- Ni3Se5O in R3: HSE06 (remark: doubtful: it includes the strain energy of another functional's geometry) energy of mixing from NiO2 and NiSe2 in the P-3m1 structure 86.23 meV/atom